DFT results

Task: estimate the HSE06 ΔSCF on r²SCAN+rVV10 geometries result for a surface Ga atom (bonded to 3 O, and to O of the adsorbate; 0.1 Å below the adsorbate-free surface's top heavy atom) beside intact adsorbed EtOH on beta-Ga2O3 (010) (clean surface) (adsorbed at an areal density of 0.73/nm²) (remark: its lab check passed, but had no case like this; the surface is metastable, as it has a lower form; its calibration, in a metal, may not carry over).
Answer: Ga 2p3/2 binding energy (referenced to the vacuum level of the adsorbate-free surface, calibrated to one measured line) 1123.04 eV

Q: What does PBEsol ΔSCF on r²SCAN+rVV10 geometries give for a Ga atom (bonded to 3 Cl, and to O of the surface) of intact adsorbed GaCl3 on α-cristobalite SiO2(101) with 2.4 OSiMe3 and 2.4 OH per nm² (coverage 0.61 per nm²) (remark: its lab check passed, but had no case like this; one of several forms of this termination; its calibration, in a metal, may not carry over)?
A: The Ga 2p3/2 binding energy (referenced to the vacuum level of the adsorbate-free surface, calibrated to one measured line) is 1123.62 eV.

Task: estimate the r²SCAN ΔSCF on r²SCAN+rVV10 geometries result for a Ga atom (bonded to 3 C, and to Ge of the surface) of intact adsorbed GaEt3 on clean Ge(100)-p(2×2) with buckled dimers (adsorbed at an areal density of 0.78/nm²) (remark: its lab check passed, but had no case like this; its calibration, in a metal, may not carry over; at best metastable, as a reacted form is lower).
Answer: Ga 2p3/2 binding energy (referenced to the vacuum level of the adsorbate-free surface, calibrated to one measured line) 1120.48 eV

Task: estimate the r²SCAN ΔSCF on r²SCAN+rVV10 geometries result for a surface Ga atom (bonded to 3 As, and to Cl of the adsorbate; 0.4 Å below the adsorbate-free surface's top heavy atom) beside intact adsorbed AlMe2Cl on bare, unpassivated (110) GaAs (adsorbed at an areal density of 0.74/nm²) (remark: its lab check passed, but had no case like this; its calibration, in a metal, may not carry over).
Answer: Ga 2p3/2 binding energy (referenced to the vacuum level of the adsorbate-free surface, calibrated to one measured line) 1121.96 eV

Q: What does PBEsol ΔSCF on r²SCAN+rVV10 geometries give for a Ga atom (in CH5GaN; bonded to N and C, and to 2 N of the surface) of the adsorbed product of the step N-GaMe2* + NH3 → N-GaMe(NH2)* + CH4 (earlier: GaMe3 binds at N-H and loses Me as CH4) on (10-10) surface of GaN with one NH2 group bound to each outermost gallium atom and one hydrogen atom to each outermost nitrogen atom (adsorbed at an areal density of 1.01/nm²) (remark: its lab check passed, but had no case like this; its calibration, in a metal, may not carry over; the product may have lower forms)?
A: The Ga 2p3/2 binding energy (referenced to the vacuum level of the adsorbate-free surface, calibrated to one measured line) is 1120.93 eV.

Task: estimate the HSE06 ΔSCF on r²SCAN+rVV10 geometries result for a Ga atom (bonded to 3 C, and to N of the surface) of intact adsorbed GaMe3 on amorphous Si3N4 with 4.3 F and 4.3 NH per nm² (coverage 0.86 per nm²) (remark: its lab check passed, but had no case like this; one small patch, and a learned potential made the glass; the surface is metastable, as it has a lower form; its calibration, in a metal, may not carry over).
Answer: Ga 2p3/2 binding energy (referenced to the vacuum level of the adsorbate-free surface, calibrated to one measured line) 1120.95 eV

Q: What does HSE06 ΔSCF on r²SCAN+rVV10 geometries give for a Ga atom (in C4H10Ga; bonded to 2 C, and to Ge of the surface) of reacted GaEt3 (split into C4H10Ga (on Ge) and C2H5 (on Si)) on bare Si0.5Ge0.5(100), with buckled dimers (p(2×2)) (coverage 0.82 per nm²) (remark: its lab check passed, but had no case like this; one random arrangement of the alloy; its calibration, in a metal, may not carry over; other products may be lower)?
A: The Ga 2p3/2 binding energy (referenced to the vacuum level of the adsorbate-free surface, calibrated to one measured line) is 1121.93 eV.

Task: estimate the r²SCAN ΔSCF on r²SCAN+rVV10 geometries result for a Ga atom (bonded to 3 C, and to O of the surface) of intact adsorbed GaMe3 on hydroxylated MgO(111) substrate with 13.1 × 10¹⁴ bridging OH groups/cm² (adsorbed at an areal density of 1.09/nm²) (remark: its lab check passed, but had no case like this; its calibration, in a metal, may not carry over).
Answer: Ga 2p3/2 binding energy (referenced to the vacuum level of the adsorbate-free surface, calibrated to one measured line) 1119.64 eV

Q: What does RPBE ΔSCF on r²SCAN+rVV10 geometries give for a Ga atom (in C2H6Ga; bonded to 2 C, and to 4 Ta of the surface) of the adsorbed product of the step GaMe3 → GaMe2* + Me* on bare Ta(110) surface (adsorbed at an areal density of 0.81/nm²) (remark: its lab check passed, but had no case like this; its calibration, in a metal, may not carry over; the product may have lower forms)?
A: The Ga 2p3/2 core-level binding energy relative to E_F (calibrated against one experimental peak) is 1116.16 eV.

Task: estimate the PBEsol ΔSCF on r²SCAN+rVV10 geometries result for a Ga atom (in C2H6Ga; bonded to 2 C, and to 3 Al of the surface) of the adsorbed product of the step GaMe3 → GaMe2* + Me* on bare Al(111) (coverage 0.91 per nm²) (remark: its lab check passed, but had no case like this; its calibration, in a metal, may not carry over; the product may have lower forms).
Answer: Ga 2p3/2 core-level binding energy relative to E_F (calibrated against one experimental peak) 1116.24 eV